DFT results

| Compound | Space group | System | measured | Functional | Remark | Result |
|---|---|---|---|---|---|---|
| zinc-blende GaP | F-43m | O on P's site | GaP (F-43m): defect level above the valence band = 1.453 eV (for O, donor, first electron, P site, optical threshold from valence band to 1S(A1), optical absorption threshold), defect level below the conduction band = 898 meV (for O, donor, isolated O on P site) | DFT-HSE06 | - | charge-state transition level (+/0) referenced to the VBM 1.34 eV; charge-state transition level (+/0) under the CBM 0.93 eV; charge-state transition level (0/−) referenced to the VBM 1.75 eV; charge-state transition level (0/−) under the CBM 0.52 eV |
| calcium scandium tungsten oxide (Ca₂ScWO₆) | P2₁/c | (101̄) slab, O-terminated, with O and O beneath | - | r2SCAN+U | - | outward displacement of the outermost O atoms relative to the slab centre -0.28 Å |
| CaₓMg₁₋ₓO (x = 0.246) | Fm3̄m | random mixed crystal | - | DFT-r2SCAN | - | ΔE_f -2.94 eV atom⁻¹ |
| cubic antiperovskite Ca₃OSi | - | (110) slab, terminated by a half-occupied layer of Ca, with CaSiO beneath | - | DFT-r2SCAN | The ionisation energy lies outside the usual range, so it may be wrong | empty surface state depth below E_C 0.17 eV; mean of the two principal surface stresses (tension positive) 0.6 N/m |
| strontium zinc oxide (Sr₂ZnO₃) | Pnma | oxygen self-interstitial (Oᵢ) | - | DFT-HSE06 | - | charge-state transition level (+/0) referenced to the VBM 0.29 eV; charge-state transition level (+/0) under the CBM 4.01 eV; charge-state transition level (0/2−) referenced to the VBM 2.82 eV; charge-state transition level (0/2−) under the CBM 1.48 eV |
| barium aluminum germanide (Ba₁₀Al₃Ge₇) | P6₃/mcm | (101̄0) slab, terminated by 2 Ge, with 2 Ba beneath | - | DFT-r2SCAN | - | WF 2.99 eV |
| cubic dicalcium germanide | - | gallium-on-germanium substitution (GaGe) | - | DD-RSH-CAM | - | charge-state transition level (+/0) referenced to the VBM 0.56 eV; charge-state transition level (+/0) under the CBM 0.54 eV; charge-state transition level (0/−) referenced to the VBM 0.91 eV; charge-state transition level (0/−) under the CBM 0.19 eV |
| yttrium scandium oxide (YSc₃O₆) | P2₁/m | self-trapped hole (STH) | - | DFT-r2SCAN | - | trapping energy 0.32 eV; level energy relative to the VBM (E − E_VBM) 1.44 eV; energy cost of the lattice distortion 1.12 eV |
| Mg₂OS | Pmmn | (010) slab, Mg₂OS-terminated, with Mg₂OS beneath, from the bulk band edges | - | DFT-r2SCAN | - | electron affinity (EA) 0.99 eV |
| alpha-quartz silica | - | carbon–tin defect pair (CSi–SnSi) | - | DFT-r2SCAN | the host may rearrange around C_Si–Sn_Si(-1); the host may rearrange around C_Si–Sn_Si(-2) | charge-state transition level (−/2−) referenced to the VBM 4.91 eV |
| baddeleyite (zirconium dioxide) | - | calcium–strontium defect pair (CaZr–SrZr) | - | DFT-r2SCAN | the host may rearrange around Ca_Zr–Sr_Zr(+1); a lower state of Ca_Zr–Sr_Zr(+1) may be missing; the host may rearrange around Ca_Zr–Sr_Zr(0) | charge-state transition level (+/0) referenced to the VBM 0.16 eV |
| copper scandium sulfide (CuScS₂) | P3m1 | (101̄3) slab, terminated by a half-occupied layer of Cu, with S beneath | - | DFT-r2SCAN | - | averaged surface energy E_surf 0.65 J/m²; directionally averaged mean tensile surface stress f 0.4 N/m |
| GaPSiSr₂ | P2₁/m | phosphorus-on-silicon antisite defect (PSi), Δμ at the growth limit of lowest defect ΔH_f | - | r2SCAN+rVV10 with HSE06 band edges | further charges may be stable | defect formation energy of the +1 charge state for E_F at the valence band edge 0.19 eV; defect formation energy of the 0 charge state for E_F at the valence band edge 0.62 eV |
| SSc₃Se₂ | Immm | (011) slab, terminated by a half-occupied layer of Sc, with Se beneath | - | DFT-r2SCAN | - | WF 2.84 eV |
| diamond cubic silicon | Fd3̄m | vacancy (VSi) | - | DFT-HSE06 | - | spin magnetic moment in the +2 charge state 0 μB; spin magnetic moment in the +1 charge state 1 μB |
| cesium lutetium cadmium telluride (CsLuCdTe₃) | Cmcm | (010) slab, terminated by a half-occupied layer of Cs, with 2 Te beneath, from the bulk band edges | - | DFT-HSE06 | - | electron affinity (EA) 0.72 eV |
| defect chalcopyrite Al₂HgSe₄ | - | selenium-on-mercury antisite defect (SeHg), Δμ at the growth limit of lowest defect ΔH_f | - | r2SCAN with HSE06 band edges | - | defect formation energy of the +2 charge state for E_F at the valence band edge 0.01 eV; defect formation energy of the +1 charge state for E_F at the valence band edge 0.32 eV; defect formation energy of the 0 charge state for E_F at the valence band edge 1.16 eV; defect formation energy of the -1 charge state for E_F at the valence band edge 3.17 eV; defect formation energy of the -2 charge state for E_F at the valence band edge 4.89 eV |
| zinc platinum fluoride (ZnPtF₆) | R3̄ | lithium-on-zinc substitution (LiZn) | - | r2SCAN with HSE06 band edges | further charges may be stable | 0–0 transition energy for electron capture starting from charge state 0 2.88 eV; d_FC (electron capture, initial charge state 0) 0.84 eV; avg. phonon energy (e⁻ capture at q = 0) 65 meV; lower bound on the Huang–Rhys factor S for electron capture in charge state 0 12.9; classical electron capture barrier for charge state 0 1.24 eV; emission peak energy for radiative electron capture in charge state 0 2.04 eV |
| α-PbO2-type GeO2 | Pbcn | self-trapped electron | - | DFT-r2SCAN | no self-trapped carrier was found | trapping energy 0.00 eV |
| intermetallic TaFeRu₂ | Fm3̄m | (111) slab, Ru-terminated, with Ta beneath | - | DFT-r2SCAN | - | WF 4.32 eV |
| hexagonal lanthana | P3̄m1 | strontium–hydrogen defect pair (Sr(La)–Hᵢ) | - | DFT-HSE06 | - | spin magnetic moment in the 0 charge state 0 μB; spin magnetic moment in the -2 charge state 0 μB |
| AsO₇PZn₂ | Cm | (010) slab, Zn-terminated, with O beneath | - | DFT-r2SCAN | - | outward displacement of the outermost Zn atoms relative to the slab centre -1.21 Å |
| molybdenite (molybdenum disulphide) | P6₃/mmc | carbon–fluorine defect pair (CS–FS) | - | DFT-HSE06 | - | charge-state transition level (0/−) referenced to the VBM 0.41 eV; charge-state transition level (0/−) under the CBM 1.03 eV; charge-state transition level (−/2−) referenced to the VBM 1.38 eV; charge-state transition level (−/2−) under the CBM 0.06 eV |
| HfS3 | P21/m | As on S's site, site 2e at 0.03 0.25 0.83, in the growth that favours it most | - | r2SCAN+rVV10 with HSE06 band edges | - | defect formation energy of the +3 charge state for E_F at the valence band edge 0.19 eV; defect formation energy of the +2 charge state for E_F at the valence band edge 0.40 eV; defect formation energy of the +1 charge state for E_F at the valence band edge 0.87 eV; defect formation energy of the 0 charge state for E_F at the valence band edge 1.90 eV; defect formation energy of the -1 charge state for E_F at the valence band edge 3.22 eV |